First-principles data

G0W0@r2SCAN + r2SCAN relaxation energies predicts that the point defect Sb_Si in α-Si3N4 (6c site, 4-fold coordinated by nitrogen, average site–N distance 1.74 Å) (remark: a charge may not be stable; the host's gap may be too narrow; not converged with the cell's size; not checked against measurements) has a transition level ε(−2/−1) measured from the VBM of 5.88 eV.

r2SCAN+rVV10 gives K adatom (single atom) on defect-free freestanding graphene (remark: not checked against measurements; assumes that the spin changes freely) a through-plane migration barrier across the sheet from the landing site of 16.15 eV.

rev-vdW-DF2 predicts that the reaction Rh(cod)(Cp)* → Rh(cyclo[CH2CH2CHCHCH2CHCHCH])(Cp)* + H* on Rh(111) precovered with 5.1 H per nm² (1.57 nm² cell, cod: 1,5-cyclooctadiene) has a C–H distance in the transition state, breaking bond of 1.53 Å, an imaginary frequency of the transition state (magnitude, rigid slab) of 829 cm-1, a net adsorbate charge at the transition state from Bader analysis of 0.18 e and an E_ZPE(TS) − E_ZPE(IS) of -0.15 eV.

harmonic transition-state theory on r2SCAN+rVV10//rev-vdW-DF2 predicts that the elementary step cyclo[C(C(C)(CH3))CHCHC(CH2)CHCH]* -> cyclo[C(C(C)(CH3))CHCC(CH2)CHCH]* + H* on the Ru(0001) surface (remark: the same calculation in rev-vdW-DF2 missed its lab check on barriers) has a log10(k1/s⁻¹), forward step, T = 200 °C of 5.3, a log10(k1/s⁻¹), forward step, T = 300 °C of 6.7, a log10(k1/s⁻¹), forward step, T = 400 °C of 7.7 and a log10 of the reverse rate coefficient in s⁻¹ per surface site at 300 °C, for unit coverages of the reacting species of 7.7.